Computed values

When orthorhombic SrHgF4 (space group Cmcm, #63) is calculated with DFT-PBEsol, the volume per atom is 18.2 Å^3/atom.
We ran DFT-PBEsol on PdNiSn4 (space group P4/mmm) (+0.75% uniaxial strain along [001]) and found that its volume per atom is 21.1 Å^3/atom.
When monoclinic TeBr3 (space group Cm, #8) is calculated with PET-OMAD-S+D3(BJ) (machine-learned potential), the volume per atom is 30.3 Å^3/atom.
When tetragonal ordered Cd0.8Zn0.2Se (space group I-4, #82) is calculated with DFT-r2SCAN, the volume per atom is 27.5 Å^3/atom.